{"formula": "AlN₃ScY", "sg": "P3m1", "xc": "WC", "remark": "doubtful: the gap is so narrow that the bands may be inverted", "electron effective mass [electron masses]": 0.27}